| crystal | space group | case | theory | remark | stress under hydrostatic tension at 20% mean linear strain [GPa] | stress under hydrostatic tension at 22% mean linear strain [GPa] |
|---|---|---|---|---|---|---|
| Ta | No. 229 | under hydrostatic tension | r2SCAN | past the first instability in r2SCAN | 38.0 | 37.2 |